Calculated properties

formula & symmetry & method & result \\
\hline
CeMo$_{2}$SbO$_{9}$ & C2/c, no. 15 & r²SCAN+U & elastic constant C$_{46}$ 0.9 GPa \\
Na$_{2}$AuBi & Cmcm, no. 63 & r²SCAN+rVV10 & elastic constant C$_{44}$ 25.1 GPa; elastic constant C$_{55}$ 11.9 GPa; elastic constant C$_{66}$ 6.2 GPa \\
Zr3Cu2Zn & Fd-3m & r2SCAN meta-GGA & elastic constant C$_{11}$ 156 GPa; elastic constant C$_{12}$ 99.4 GPa; elastic constant C$_{44}$ 47.3 GPa \\
Ca$_{4}$MgSe$_{5}$ & R$\bar{3}$m, no. 166 & r²SCAN+rVV10 & elastic constant C$_{11}$ 102 GPa; elastic constant C$_{12}$ 31.5 GPa; elastic constant C$_{13}$ 35.0 GPa; elastic constant C$_{33}$ 100 GPa; elastic constant C$_{44}$ 42.9 GPa; elastic constant C$_{14}$ 6.2 GPa \\